First-principles data

La2CuZrS6 [Fm-3m]; DFT-PBEsol; D(E) averaged from about 0.2 eV below to about 0.2 eV above E_F: 0.289 states/eV per atom
PbSiGe2 [Pmm2], applied [100]–[001] shear of +4.5%; DFT-PBEsol; D(E) averaged from about 0.2 eV below to about 0.2 eV above E_F: 0.094 states/eV per atom; strain energy E_s: 6.473 meV atom⁻¹; shearing stress: 1.750 GPa
LiAu2Sb2 [I4/mmm], at 2 GPa; DFT-PBEsol; D(E) averaged from about 0.2 eV below to about 0.2 eV above E_F: 0.392 states/eV per atom
Re3B [Cmcm], ε = +2% along [100], all other strain components zero; DFT-r2SCAN; D(E) averaged from about 0.2 eV below to about 0.2 eV above E_F: 0.556 states/eV per atom; strain energy E_s: 9.265 meV atom⁻¹; uniaxial normal stress (compression negative): 11.46 GPa
tetragonal TaRu; RPBE; D(E) averaged from about 0.2 eV below to about 0.2 eV above E_F: 1.016 states/eV per atom; average v_F: 4.696 10⁵ m/s
LiPdAl2 [Fm-3m], at 5 GPa; DFT-r2SCAN; D(E) averaged from about 0.2 eV below to about 0.2 eV above E_F: 0.209 states/eV per atom; average v_F: 11.27 10⁵ m/s; isotropic shear modulus μ (Hill approximation): 70.69 GPa; Hill-averaged Young's modulus: 180.8 GPa; elastic modulus C11: 180.1 GPa; elastic modulus C12: 114.6 GPa
InSbAlAs3 [Imm2]; DFT-PBE; D(E) averaged from about 0.2 eV below to about 0.2 eV above E_F: 0.285 states/eV per atom
orthorhombic Ag3Sn; DFT-PBEsol; D(E) averaged from about 0.2 eV below to about 0.2 eV above E_F: 0.262 states/eV per atom